First-principles data

a-InGaZnO₄ surface, OH coverage 6.9 nm⁻², reaction O-H* + O-SiMe2(NMe2)* → (O)2SiMe2* + HNMe2 (later ligand exchange; following O-H* + SiMe2(NMe2)2 → O-SiMe2(NMe2)* + HNMe2; the grafted Si is bonded to one O of the surface), lateral cell area of 1.16 nm²; rev-vdW-DF2//r²SCAN+rVV10 (remark: not checked against measurements; one patch of a glass that a learned potential made); overall reaction energy to separated products, best site found: 0.25 eV
dried non-crystalline SiO₂ featuring exposed, strained Si sites and free OH groups at an areal density of 1.4 nm⁻², reaction O-H* + SiHCl3 → O-SiHCl2* + HCl, slab cell with a surface area of 1.45 nm²; r²SCAN+rVV10 (remark: not checked against measurements; one patch of a glass that a learned potential made; the slab has a lower form); energy change of reaction from isolated reactants to adsorbed products: -0.77 eV; ΔE_rxn (separated reactants → separated products): -0.53 eV; energy of desorption of the volatile product: 0.24 eV
reaction Ru(EtCp)* + O* → Ru(cyclo[C(CH2CH2)CHCHCHCH])* + OH* on Ru(10-11); r²SCAN+rVV10//rev-vdW-DF2 (remark: this method puts whole depositions too far uphill); reaction energy with each species adsorbed separately: 0.25 eV
surface decomposition of CH₃* to CH₂* + H* on the Si termination of tetragonal-phase MoSi₂(112); optB88-vdW//rev-vdW-DF2 (remark: not checked against measurements); reaction energy with each species adsorbed separately: 0.46 eV